First-principles data

t-zirconium dioxide, Ce_Zr defect / DD-RSH-CAM / d_NN(Ce–O) at q = +2: 2.15 Å / Ce displacement from the ideal lattice site, charge state +2: 0.07 Å / d_NN(Ce–O) at q = 0: 2.19 Å / Ce displacement from the ideal lattice site, charge state 0: 0.00 Å / d_NN(Ce–O) at q = -1: 2.31 Å / Ce displacement from the ideal lattice site, charge state -1: 0.00 Å
HfO2 in Pca21, Ce on Hf's site / r²SCAN / d_NN(Ce–O) at q = -1: 2.21 Å / Ce displacement from the ideal lattice site, charge state -1: 0.12 Å / d_NN(Ce–O) at q = -2: 2.21 Å / Ce displacement from the ideal lattice site, charge state -2: 0.17 Å